Computed values

| Crystal | System | Theory | Result |
|---|---|---|---|
| third transition state in the aqueous cleavage of the Si-O bond of Si(CF3)(OH)2-OSiH3 (a cluster model of a low-k film or a silane's monolayer) by HF2⁻ | 3 further explicit waters, etchant at 1 mol/L, associative path; at this point: Si-O breaks | ωB97M-V/SMD//B3LYP-D4 | Si-O Wiberg bond order (bond to the leaving group) 0.21; intrinsic atomic orbital charge on the central Si 1.79 e; intrinsic atomic orbital charge on the leaving O -0.87 e |
| first transition state in the aqueous cleavage of the Si-O bond of SiF-O at a corner of the cube Si8O12, whose other corners bear H (a cluster model of SiO2) by HF with H3O⁺ | 3 further explicit waters, etchant at 1 mol/L, its parts already together, associative path; at this point: Si-F forms and H transfer | ωB97M-V/SMD//B3LYP-D4 | Si-O Wiberg bond order (bond to the leaving group) 0.72; intrinsic atomic orbital charge on the central Si 1.97 e; intrinsic atomic orbital charge on the leaving O -1.00 e; Si-F Wiberg bond order (forming bond) 0.25 |
| fourth intermediate in the aqueous cleavage of the Si-O bond of SiF3-OSiH3 (a cluster model of SiO2) by H3PO4 | 2 further explicit waters, etchant at 1 mol/L, associative path; at this point: adduct | ωB97M-V/SMD//B3LYP-D4 | Si-O Wiberg bond order (bond to the leaving group) 0.36; intrinsic atomic orbital charge on the central Si 1.95 e; intrinsic atomic orbital charge on the leaving O -0.80 e |
| the first transition state in the aqueous cleavage of the Si-O bond of Si(OSiH3)(OH)2-OH (a cluster model of SiO2) by two HF | 3 further explicit waters, etchant at 1 mol/L, its parts already together, associative path; at this point: Si-F forms and H transfer | ωB97M-V/SMD//B3LYP-D4 | Si-O Wiberg bond order (bond to the leaving group) 0.75; intrinsic atomic orbital charge on the central Si 1.91 e; intrinsic atomic orbital charge on the leaving O -0.91 e; Si-F Wiberg bond order (forming bond) 0.23 |
| fourth transition state in the aqueous cleavage of the Si-O bond of SiF3-OSi(OH)3 (a cluster model of SiO2) by F⁻ | 4 further explicit waters, etchant at 1 mol/L, associative path; at this point: H transfer | ωB97M-V/SMD//B3LYP-D4 | Si-O Wiberg bond order (bond to the leaving group) 0.41; intrinsic atomic orbital charge on the central Si 1.96 e; intrinsic atomic orbital charge on the leaving O -0.93 e |
| the second intermediate in the aqueous cleavage of the Si-O bond of Si(OSiH3)(OH)2-OH (a cluster model of SiO2) by H2F3⁻ | 3 further explicit waters, etchant at 1 mol/L, associative path; at this point: adduct | ωB97M-V/SMD//B3LYP-D4 | Si-O Wiberg bond order (bond to the leaving group) 0.42; intrinsic atomic orbital charge on the central Si 1.92 e; intrinsic atomic orbital charge on the leaving O -0.72 e; Si-F Wiberg bond order (new bond) 0.50 |
| the fourth transition state in the aqueous cleavage of the Si-O bond of Si(OH)F2-OSi(OH)3 (a cluster model of SiO2) by F⁻ with NH4⁺ | 3 further explicit waters, etchant at 1 mol/L, its parts already together, associative path; at this point: Si-O breaks | ωB97M-V/SMD//B3LYP-D4 | Si-O Wiberg bond order (bond to the leaving group) 0.25; intrinsic atomic orbital charge on the central Si 1.95 e; intrinsic atomic orbital charge on the leaving O -0.86 e |
| first reaction intermediate in the aqueous-phase scission of the Si–O linkage of Si(OSiH3)F2–OSiH3 (modelling SiO2) by F⁻ | 4 further explicit waters, etchant at 1 mol/L, associative path; at this point: adduct | ωB97M-V/SMD//B3LYP-D4 | Si-O Wiberg bond order (bond to the leaving group) 0.66; intrinsic atomic orbital charge on the central Si 1.99 e; intrinsic atomic orbital charge on the leaving O -1.01 e |
| second transition state in the aqueous cleavage of the Si-O bond of SiF3-OSn(OH)3 (a cluster model of a silicate of Sn) by H3PO4 | 3 further explicit waters, etchant at 1 mol/L, associative path; at this point: 2 H transfers | ωB97M-V/SMD//B3LYP-D4 | Si-O Wiberg bond order (bond to the leaving group) 0.64; intrinsic atomic orbital charge on the central Si 2.00 e; intrinsic atomic orbital charge on the leaving O -0.93 e |
| first intermediate (IM1) of the aqueous Si(OH)3-OSi(OH)3 + H3PO4 reaction (Si–O cleavage, SiO2 cluster model) | 2 further explicit waters, etchant at 1 mol/L, associative path; at this point: adduct | ωB97M-V/SMD//B3LYP-D4 | Si-O Wiberg bond order (bond to the leaving group) 0.66; intrinsic atomic orbital charge on the central Si 1.89 e; intrinsic atomic orbital charge on the leaving O -1.02 e |
| intermediate in the aqueous cleavage of the Si-O bond of Si(CH2Cl)(CH3)2-OSiH3 (a cluster model of a silylated oxide or low-k film) by HF | 3 further explicit waters, etchant at 1 mol/L, associative path; at this point: adduct | ωB97M-V/SMD//B3LYP-D4 | Si-O Wiberg bond order (bond to the leaving group) 0.51; intrinsic atomic orbital charge on the central Si 1.54 e; intrinsic atomic orbital charge on the leaving O -1.01 e; Si-F Wiberg bond order (new bond) 0.30 |
| second activated complex formed as H3PO4 splits the silicon–oxygen bond of SiF3-OSiH3 (a cluster mimicking SiO2) in aqueous solution | 2 further explicit waters, etchant at 1 mol/L, associative path; at this point: Si-O forms | ωB97M-V/SMD//B3LYP-D4 | Si-O Wiberg bond order (bond to the leaving group) 0.64; intrinsic atomic orbital charge on the central Si 2.01 e; intrinsic atomic orbital charge on the leaving O -1.00 e; Si-O Wiberg bond order (forming bond) 0.06 |